Computed values

When the gas-phase reaction Ca(NEt2)2 → CaH(NEt2) + EtN=CHMe is calculated with transition-state theory on PBE0-D3(BJ) (remark: not checked against measurements; the saddle lies below the separated products), the log10 of the HPL rate constant k∞ in s⁻¹ at 200 °C is 1.7, the log10 of the HPL rate constant k∞ in s⁻¹ at 300 °C is 4.9 and the log10 of the HPL rate constant k∞ in s⁻¹ at 400 °C is 6.2. We ran r2SCAN on a free-standing 1.21 nm diameter [100] nanowire of NbP (I41md) (24 atoms per repeat, as Nb12P12, 300 K, current along the wire) (remark: not checked against measurements; magnetic here, unlike the bulk, perhaps spuriously) and found that its ballistic conductance G_b is 5.94 G₀, its ballistic Landauer conductance per cross-sectional area G/A is 0.399 ×10¹⁵ S/m², its Sharvin conductance per unit area relative to the bulk value is 6.61, its fraction of bulk conductivity at the same constant scattering time is 4.13 and its majority-spin ballistic conductance fraction G_maj/(G_maj + G_min) is 60 %.